DFT results

4H polytype of SiC (P6₃mc) with thallium substituted for 2.78% of its silicon atoms (1.3×10²¹ dopants per cm³), periodic array of neutral dopants, site beside 4 C (hexagonal), at the undoped r2SCAN lattice, site symmetry 3m, no spin-orbit coupling
functional: r2SCAN meta-GGA
remark: not checked against measurements; another form is close in energy, and other methods may prefer it; the valence band edge is ill-defined
computed mean energy of the minority-spin impurity band in the gap (above the valence band edge): 0.37 eV
computed bottom of the minority-spin impurity band in the gap (above the valence band edge): 0.10 eV
computed top of the minority-spin impurity band in the gap (above the valence band edge): 0.56 eV
filling of the minority-spin impurity band in the gap: 19 %
share on Tl of the minority-spin impurity band in the gap: 16 %
share on Tl's neighbors of the minority-spin impurity band in the gap: 36 %

C-doped AlP (F-43m, 3.8×10²⁰ cm⁻³, 1.56% of Al sites substituted), periodic array of neutral dopants, at the undoped r2SCAN lattice, no spin-orbit coupling
functional: TASK on r2SCAN geometries
remark: not checked against measurements
computed mean energy of the minority-spin impurity band in the gap (above the valence band edge): 2.10 eV
computed bottom of the minority-spin impurity band in the gap (above the valence band edge): 1.88 eV
computed top of the minority-spin impurity band in the gap (above the valence band edge): 2.16 eV
filling of the minority-spin impurity band in the gap: 3 %
share on C of the minority-spin impurity band in the gap: 24 %
share on C's neighbors of the minority-spin impurity band in the gap: 42 %

heavily oxygen-doped AlAs (F-43m, 1.4×10²¹ dopant atoms/cm³ on 6.25% of the arsenic sites), periodic array of neutral dopants, at the undoped r2SCAN lattice, site symmetry 3m, no spin-orbit coupling
functional: HSE06 on r2SCAN geometries
remark: not checked against measurements
computed mean energy of the minority-spin impurity band in the gap (above the valence band edge): 2.13 eV
computed bottom of the minority-spin impurity band in the gap (above the valence band edge): 1.46 eV
computed top of the minority-spin impurity band in the gap (above the valence band edge): 2.26 eV
filling of the minority-spin impurity band in the gap: 0.0 %
share on O of the minority-spin impurity band in the gap: 11 %
share on O's neighbors of the minority-spin impurity band in the gap: 33 %

As-doped ZnSe (F-43m, 3.4×10²⁰ cm⁻³, 1.56% of Se sites substituted), periodic array of neutral dopants, at the undoped r2SCAN lattice, no spin-orbit coupling
functional: TASK on r2SCAN geometries
remark: not checked against measurements; its carriers are neither clearly free nor bound; the valence band edge is ill-defined
computed mean energy of the minority-spin impurity band in the gap (above the valence band edge): 0.09 eV
computed bottom of the minority-spin impurity band in the gap (above the valence band edge): -0.02 eV
computed top of the minority-spin impurity band in the gap (above the valence band edge): 0.19 eV
filling of the minority-spin impurity band in the gap: 65 %
share on As of the minority-spin impurity band in the gap: 19 %
share on As's neighbors of the minority-spin impurity band in the gap: 15 %

MgZnO₂:W (space group Pmc2₁) with W substituting 12.5% of Zn, [W_Zn] = 2.6×10²¹ cm⁻³, ordered alloy, periodic array of neutral dopants, at the undoped r2SCAN lattice, site symmetry m, no spin-orbit coupling
functional: LAK on r2SCAN geometries
remark: not checked against measurements; the host is distorted throughout the cell; another form is close in energy, and other methods may prefer it; the valence band edge is ill-defined
computed mean energy of the minority-spin impurity band in the gap (above the valence band edge): 1.72 eV
computed bottom of the minority-spin impurity band in the gap (above the valence band edge): 1.21 eV
computed top of the minority-spin impurity band in the gap (above the valence band edge): 1.91 eV
filling of the minority-spin impurity band in the gap: 100 %
share on W of the minority-spin impurity band in the gap: 2 %
share on W's neighbors of the minority-spin impurity band in the gap: 2 %